Simulation summary

At the rVV10 level, NaZnCl3 (Cmc21, No. 36) shows an electron band mass of 0.42 m_e.
According to PBEsol, ordered NaLiZnSe0.5S1.5 (Cm, No. 8) has an electron band mass of 0.19 m_e.
At the r²SCAN level, ordered Si0.1Ge0.9 (I-4m2, No. 119) shows an electron band mass of 0.14 m_e.
According to TASK, Sb2Te3 (Fdd2) has an electron band mass of 0.18 m_e.
At the optB88-vdW level, InAl4GaN6 (Cm, No. 8) shows an electron band mass of 0.28 m_e.
At the LDA level, half-Heusler HfCoBi (F-43m) shows an electron band mass of 1.41 m_e.
According to vdW-DF3-opt1, Ca2GeO4 (Pbam, No. 55) has an electron band mass of 0.39 m_e.
At the HSE06 level, ordered CdS0.6Se0.2Te0.2 (R3m, No. 160) shows an electron band mass of 0.13 m_e.
At the r²SCAN+D3(BJ) level, ordered Ba0.5Ca0.5SnO3 (Imm2, No. 44) shows an electron band mass of 0.33 m_e.
According to HISS, LiCu3TiSe4 (P-43m) has an electron band mass of 1.70 m_e.
At the HSE06 level, LiSbAs2 (I-42d, No. 122) (remark: doubtful) shows an electron band mass of 0.51 m_e.
According to optPBE-vdW, ordered K0.5Li0.5TaO3 (Fm-3m, No. 225) has an electron band mass of 0.42 m_e.